{"compound": "In2GaP2As", "space_group": "P3m1", "method": "PET-MAD-S 1.6 (machine-learned potential)", "formation energy [eV/atom]": -0.40}
{"compound": "AlGa₂P₃", "space_group": "#119", "system": "+1.5% equibiaxial strain in (001)", "method": "GGA-PBE", "atomic volume [A^3/atom]": 21.5}
{"compound": "O₅V₂", "space_group": "#59", "system": "keeping the Ta₂O₅ lattice", "method": "r²SCAN", "average distance from each atom to its closest neighbor [Å]": 1.748, "mean V-site bond distance (CN = 6) [Å]": 2.009}
{"compound": "Fe3PdNi2", "space_group": "C2/m", "system": "+2% biaxial strain in the (001) plane", "method": "LDA", "net magnetic moment μ [μB per atom]": 1.55}
{"compound": "O₂W", "system": "atomically thin sheet", "method": "r²SCAN", "EA [eV]": 5.04}
{"compound": "Ge₃MgO₆Zn₂", "space_group": "#156", "system": "keeping the MgSn₃Zn₂O₆ lattice", "method": "r2SCAN+rVV10", "remark": "doubtful", "hole effective mass mh* harmonically averaged over directions [m₀]": 1.086}
{"compound": "Cl₇Fe₂K₃", "space_group": "#139", "method": "GGA-PBE", "remark": "doubtful", "mean density of states in a window of roughly ±0.4 eV centred on EF [states/eV per atom]": 0.548, "near-EF spin polarization [%]": -99.39}
{"compound": "BiNa₂O₆Sb", "space_group": "#146", "system": "+1% equibiaxial strain in (0001)", "method": "GGA-PBE", "strain energy [meV/atom]": 1.819, "mean in-plane stress σ∥ (positive = tensile) [GPa]": 2.237}
{"compound": "rutile-type IrO₂", "method": "r²SCAN", "K0 [GPa]": 298}
{"compound": "GaN₂Y", "space_group": "#166", "method": "r²SCAN", "conduction-band effective mass [m₀]": 0.43}
{"compound": "MgSnO2", "space_group": "Pmm2", "method": "LDA", "remark": "doubtful: it includes the strain energy of another functional's geometry", "formation energy [eV/atom]": -1.82}
{"compound": "TiSiO4", "space_group": "F-43m", "system": "on the lattice of SnSiO4", "method": "B3LYP", "calculated bandgap energy [eV]": 5.50}
{"compound": "OPb₂S", "space_group": "#166", "method": "WC", "atomic volume [A^3/atom]": 21.3}
{"compound": "4H-SiC", "space_group": "P63mc", "system": "+1% biaxial strain in the (11-20) plane", "method": "GGA-PBEsol", "static dielectric constant ε0": 10.7, "experiment": "SiC (4H, P63mc): static permittivity 10 (298 K, undoped)"}
{"compound": "N₃Sc₂Y", "space_group": "#63", "method": "r²SCAN", "remark": "without LO-TO splitting", "ω_max(Γ) [1/cm]": 595}
{"compound": "KTlTeI6", "space_group": "P42/mmc", "system": "at 3 GPa", "method": "PET-OMat-S (machine-learned potential)", "atomic volume [A^3/atom]": 37.9}